Formula; Space group; System; Functional; Result
4H-SnS2; P63mc; +2.25% shear strain between [1-100] and [11-20]; HSE06+D3; "mean nearest-neighbor separation 2.541 Å; distance from sulfur to the closest atom in its first coordination shell 2.541 Å; longest S–X distance (X = first-shell neighbor) 2.574 Å"
GeSn₆C; P3m1, no. 156; +2.4% (0001) biaxial strain, out-of-plane dimension fixed; r2SCAN; "mean nearest-neighbor separation 2.574 Å; distance from carbon to the closest atom in its first coordination shell 2.216 Å; longest C–X distance (X = first-shell neighbor) 2.216 Å"
SrCa₂Ga₄; Immm, no. 71; +3.6% (001) biaxial strain, out-of-plane dimension fixed; r2SCAN; mean nearest-neighbor separation 2.879 Å
RuAl2; I4/mmm; +2.25% uniaxial strain along [001], other dimensions held; r2SCAN; "mean nearest-neighbor separation 2.593 Å; distance from aluminum to the closest atom in its first coordination shell 2.593 Å; longest Al–X distance (X = first-shell neighbor) 3.123 Å"
MgZn₄SSe₄; R3m, no. 160; lattice parameters set to CdZn₄SSe₄ values; r2SCAN; "mean nearest-neighbor separation 2.445 Å; average Mg-site bond length (4 nearest neighbors) 2.544 Å"
SrGaAs; P3m1, no. 156; lattice parameters set to SrGaSb values; r2SCAN; "mean nearest-neighbor separation 2.926 Å; average As-site bond length (3 nearest neighbors) 2.777 Å"
CdHg₅S₄Te₂; P3m1, no. 156; +3% axial strain along [112̄0] at fixed cross-section; r2SCAN; "mean nearest-neighbor separation 2.642 Å; distance from mercury to the closest atom in its first coordination shell 2.569 Å; longest Hg–X distance (X = first-shell neighbor) 2.878 Å"
CuBS₂; I4̄2d, no. 122; +4.5% axial strain along [001] at fixed cross-section; PBEsol; "mean nearest-neighbor separation 2.044 Å; distance from boron to the closest atom in its first coordination shell 1.970 Å; longest B–X distance (X = first-shell neighbor) 1.970 Å"
Cs₂KRbCa₄Sb₄; I4mm, no. 107; -1.5% axial strain along [100] at fixed cross-section; r2SCAN; "mean nearest-neighbor separation 3.373 Å; distance from calcium to the closest atom in its first coordination shell 3.153 Å; longest Ca–X distance (X = first-shell neighbor) 3.172 Å"
V₂In; I4/mmm, no. 139; lattice parameters set to V₂Al values; r2SCAN; "mean nearest-neighbor separation 2.540 Å; average In-site bond length (14 nearest neighbors) 2.842 Å"
LaTaAs2; R-3m; on the lattice of LaHfAs2; r2SCAN; "mean nearest-neighbor separation 2.805 Å; average Ta-site bond length (6 nearest neighbors) 2.718 Å"
Cd₄SSe₂Te; R3m, no. 160; lattice parameters set to Hg₄SSe₂Te values; r2SCAN; "mean nearest-neighbor separation 2.655 Å; average Cd-site bond length (4 nearest neighbors) 2.696 Å"
V₆Sn₂O; P3̄m1, no. 164; lattice parameters set to Ti₆Sn₂O values; r2SCAN; "mean nearest-neighbor separation 2.265 Å; mean first-shell distance ⟨R⟩ for the V site 2.069 Å"
lunar caustic; R3̄c, no. 167; under +3% shear between [0001] and [112̄0]; r2SCAN; "mean nearest-neighbor separation 1.489 Å; distance from oxygen to the closest atom in its first coordination shell 1.256 Å; longest O–X distance (X = first-shell neighbor) 1.258 Å"
CdTiTeO₆; P312, no. 149; lattice parameters set to MgTiTeO₆ values; r2SCAN; "mean nearest-neighbor separation 1.941 Å; average Cd-site bond length (6 nearest neighbors) 2.233 Å"
TiNbAl; P63/mmc; +1.2% shear strain between [11-20] and [1-100]; r2SCAN; "mean nearest-neighbor separation 2.677 Å; distance from aluminum to the closest atom in its first coordination shell 2.654 Å; longest Al–X distance (X = first-shell neighbor) 3.003 Å"
InGa₂BAs₄; R3m, no. 160; -2.4% (0001) biaxial strain, out-of-plane dimension fixed; r2SCAN; "mean nearest-neighbor separation 2.308 Å; distance from indium to the closest atom in its first coordination shell 2.511 Å; longest In–X distance (X = first-shell neighbor) 2.582 Å"
scandium orthovanadate; P2/c, no. 13; -2.4% axial strain along [010] at fixed cross-section; r2SCAN; "mean nearest-neighbor separation 1.820 Å; distance from scandium to the closest atom in its first coordination shell 2.101 Å; longest Sc–X distance (X = first-shell neighbor) 2.327 Å"
Ru4Zn2SnGe; P4/mmm; on the lattice of Ru4Zn2GaGe; r2SCAN; "mean nearest-neighbor separation 2.569 Å; average Sn-site bond length (8 nearest neighbors) 2.635 Å"
Mg₂HfO₄; C2/m, no. 12; -2.25% (100) biaxial strain, out-of-plane dimension fixed; r2SCAN; "mean nearest-neighbor separation 1.948 Å; distance from magnesium to the closest atom in its first coordination shell 1.918 Å; longest Mg–X distance (X = first-shell neighbor) 1.992 Å"
epsilon-tricobalt nitride; -; -2.25% (112̄0) biaxial strain, out-of-plane dimension fixed; PBEsol; "mean nearest-neighbor separation 1.821 Å; distance from nitrogen to the closest atom in its first coordination shell 1.820 Å; longest N–X distance (X = first-shell neighbor) 1.832 Å"
TaAs; Immm; on the lattice of TaSi; r2SCAN; "mean nearest-neighbor separation 2.511 Å; average As-site bond length (8 nearest neighbors) 2.595 Å"
LaHgS₂; Pmma, no. 51; lattice parameters set to LaAuS₂ values; r2SCAN; "mean nearest-neighbor separation 2.756 Å; average Hg-site bond length (2 nearest neighbors) 2.605 Å"
YCdSi; P-62m; on the lattice of YAgSi; PBEsol; "mean nearest-neighbor separation 2.714 Å; average Cd-site bond length (12 nearest neighbors) 2.999 Å"
AgTlSe; Pnma, no. 62; -2.4% (010) biaxial strain, out-of-plane dimension fixed; HSE06; "mean nearest-neighbor separation 2.834 Å; distance from silver to the closest atom in its first coordination shell 2.642 Å; longest Ag–X distance (X = first-shell neighbor) 2.908 Å"
CaMgSbH; P4/nmm, no. 129; lattice parameters set to CaMgBiH values; HSE06; "mean nearest-neighbor separation 2.654 Å; average Sb-site bond length (4 nearest neighbors) 2.869 Å"
Sn₃Se₂Te₄; P3̄m1, no. 164; lattice parameters set to Zr₃Se₂Te₄ values; rVV10; "mean nearest-neighbor separation 2.932 Å; average Sn-site bond length (6 nearest neighbors) 2.936 Å"
PdCuZn₂; Fm3̄m, no. 225; lattice parameters set to PdCuAl₂ values; r2SCAN; "mean nearest-neighbor separation 2.604 Å; average Zn-site bond length (8 nearest neighbors) 2.604 Å"
Nb2VRh; P4/mmm; +4.5% biaxial strain in the (001) plane, other dimensions held; r2SCAN; "mean nearest-neighbor separation 2.805 Å; distance from vanadium to the closest atom in its first coordination shell 2.793 Å; longest V–X distance (X = first-shell neighbor) 2.793 Å"
NiCu; Pm3̄m, no. 221; lattice parameters set to PdCu values; r2SCAN; "mean nearest-neighbor separation 2.580 Å; average Ni-site bond length (8 nearest neighbors) 2.580 Å"
TaNi₂Cu; Pmmm, no. 47; lattice parameters set to TaPt₂Cu values; r2SCAN; "mean nearest-neighbor separation 2.738 Å; average Ni-site bond length (12 nearest neighbors) 2.760 Å"
D019 Fe₃Sn; P6₃/mmc, no. 194; under +5.4% shear between [112̄0] and [0001]; r2SCAN; "mean nearest-neighbor separation 2.542 Å; longest Fe–X distance (X = first-shell neighbor) 3.019 Å"